Calculated properties

[a mean-field microkinetic model on RPBE//rev-vdW-DF2 (worse than guessing on published processes)] TiI4/(CH3)2NNH2 thermal ALD of TiN (TiI4 dosed first) on N/Ti-terminated TiN(100), doses: 10 Pa for 2 s then 100 Pa for 10 s, with 5 s purges (remark: this model missed its lab check; the model lacks some of a nitride's states, so a lack of growth may be false; no growth of TiN; that may be false, as this functional puts deposition too far uphill): net growth per cycle (GPC) of N at 100 °C = 0.00 atoms/nm², net growth per cycle (GPC) of Ti at 100 °C = 0.00 atoms/nm², net growth per cycle (GPC) of N at 200 °C = 0.00 atoms/nm², net growth per cycle (GPC) of Ti at 200 °C = 0.00 atoms/nm², net growth per cycle (GPC) of N at 300 °C = 0.00 atoms/nm², net growth per cycle (GPC) of Ti at 300 °C = 0.00 atoms/nm²
[binary-encounter-Bethe (BEB) theory on G0W0 levels//ωB97X-D3(BJ)] gaseous ZnMe(SiCl3), name: methyl(trichlorosilyl)zinc (remark: not checked against measurements): Maxwellian EII rate coefficient at kT_e = 2 eV = 4.2e-16 m³/s, Maxwellian EII rate coefficient at kT_e = 3 eV = 3.8e-15 m³/s, Maxwellian EII rate coefficient at kT_e = 5 eV = 2.6e-14 m³/s, Maxwellian EII rate coefficient at kT_e = 10 eV = 1.4e-13 m³/s